Computed values

BaIrCu (space group No. 12)
functional: rVV10
computed band-gap energy: 0.00 eV

Cs2ZrCl4Br2 (space group No. 12), (100) slab, 12.8 Å film
functional: HSEsol
computed band-gap energy: 4.48 eV

VZn2CdGa3 (space group No. 12)
functional: DFT-HSE06
computed band-gap energy: 0.00 eV

Tl2CdGeS4 (space group No. 121), (100) slab, 7.7 Å film
functional: DFT-PBEsol
computed band-gap energy: 1.24 eV

CuTeSe (space group No. 198), (001) slab, 9.4 Å film
functional: DFT (LDA)
computed band-gap energy: 0.00 eV
experimental value: bulk CuTeSe (phase not stated): band gap = 0 eV (a metal, no gap)

TiRu6Si5 (space group No. 65), (010) slab, 18.7 Å film
functional: vdW-DF3-opt1
computed band-gap energy: 0.00 eV

LaRh2P2 (space group P4/nmm), (100) surface, 8.3 Å film
functional: HISS
computed band-gap energy: 0.00 eV

CaMg5La2 (space group No. 139), (100) slab, 12.4 Å film
functional: DFT-HSE06
computed band-gap energy: 0.00 eV

Bi2C3N6 (space group No. 167)
functional: CAM-B3LYP
computed band-gap energy: 5.50 eV

MgHfSn2 (space group No. 166), (10-10) slab, 5.7 Å film
functional: HISS
computed band-gap energy: 0.00 eV

Hf3Zr2S2Se8 (space group Cm), sheet, 2 layers
functional: HSEsol+SOC
computed band-gap energy: 1.05 eV

Sc2InF7 (space group Cmmm)
functional: B3LYP
computed band-gap energy: 5.12 eV

D1a WNi4
functional: HISS
computed band-gap energy: 0.00 eV

In2MnZr2Se6 (space group C2/m), (110) surface, 10.9 Å film
functional: DFT-r2SCAN
computed band-gap energy: 0.80 eV

Cs4ZnAs2 (space group No. 166), (11-20) slab, 15.4 Å film
functional: optB88-vdW
computed band-gap energy: 0.40 eV

CSi7 (space group C2/m), (100) surface, 7.5 Å film
functional: vdW-DF-cx
computed band-gap energy: 0.00 eV

Ag2CuPS4 (space group No. 39)
functional: sX-LDA
computed band-gap energy: 2.18 eV

ZnHgSe2 (space group Cm)
functional: DFT-HSE06
computed band-gap energy: 0.89 eV

Ta8Nb3 (space group No. 12)
functional: DFT-PBEsol
computed band-gap energy: 0.00 eV

Mg3Au2Zn4 (space group C2/m), (010) surface, 4.3 Å film
functional: DFT-HSE06
computed band-gap energy: 0.00 eV

Zn2Ge3O8 (space group C2/m), (100) surface, 9.6 Å film
functional: DFT-HSE06
computed band-gap energy: 4.55 eV

SrCu3Ge2 (space group C2/m), (110) surface, 7.8 Å film
functional: DFT-PBEsol
computed band-gap energy: 0.00 eV

HfIn2 (space group No. 141)
functional: DFT-HSE06
computed band-gap energy: 0.00 eV

CaLaNiCu (space group Amm2), (010) surface, 5.9 Å film
functional: HSEsol
computed band-gap energy: 0.00 eV

Pt3Pd2Ga (space group No. 12), (010) slab, 4.2 Å film
functional: DFT-PBEsol
computed band-gap energy: 0.00 eV

SrMgNiGa (space group No. 160)
functional: DFT-HSE06
computed band-gap energy: 0.00 eV

GaBAl3N5 (space group No. 8)
functional: DFT-r2SCAN
computed band-gap energy: 3.58 eV

GeO (space group No. 31)
functional: TASK
computed band-gap energy: 1.77 eV

AgNCO (space group No. 11)
functional: HSE12
computed band-gap energy: 4.90 eV

Ca2Rh2Sb (space group No. 15)
functional: DFT-HSE06
computed band-gap energy: 0.00 eV

Cu2ZnIn2Se4S (space group No. 8)
functional: DFT-HSE06
computed band-gap energy: 0.78 eV

GeSc2Te4 (space group No. 119)
functional: DFT (LDA)
computed band-gap energy: 0.15 eV